First-principles data

At the DFT (r2SCAN) level, PtZnGa [I4/mmm] shows a ΔEf of -0.56 eV per atom. At the r2SCAN+rVV10 level, InCrSe3 [R3m] (remark: the magnetic order is undecided) shows a largest site-resolved magnetic moment of 3.03 μ_B, a magnetic polarization J of 0.31 T, an absolute spin polarisation at the Fermi level of 100 % and a FM stabilisation energy against the most favourable competing order of 0.3 meV per magnetic atom. According to DFT (r2SCAN), CeAsS [P4/nmm] has a cell volume per atom of 22.5 A^3/atom. According to DFT (r2SCAN), ThB2O5 [I41/amd] (no spin) has a theoretical band-gap energy of 5.49 eV. At the DFT (r2SCAN) level, Cu₃TiO₄ [Pnnm] shows a largest site-resolved magnetic moment of 0.62 μ_B, a magnetic polarization J of 0.00 T and a FM stabilisation energy against the most favourable competing order of -5 meV per magnetic atom. According to DFT (r2SCAN), CsMgSb [P6₃/mmc] has a shear modulus of elasticity of 14 GPa and an E of 35 GPa. According to hybrid DFT (HSE06), K₂LaBiTe₄ [P2/m] has a ΔEf of -1.19 eV per atom. At the HSEsol level, ordered Na₀.₅Li₀.₅AlSe₂ [Amm2] shows a cell volume per atom of 23.2 A^3/atom.